Computed values

We ran GGA-PBEsol on the (110) facet of SnCuNi₄ (space group C2/m) (13.0 Å thick film) and found that its work function is 4.72 eV.

We ran HSE06 hybrid DFT on a Br dopant on a Se site (Br_Se) (next to 3 Ta) in a sheet of TaVCSe₂ (doped with 12.5% bromine) (remark: doubtful) and found that its work function is 4.50 eV.